Mn5Cr3Co4Ge4 (P-43m); GGA-PBEsol (remark: doubtful); net magnetic moment μ: 0.56 Bohr magnetons per atom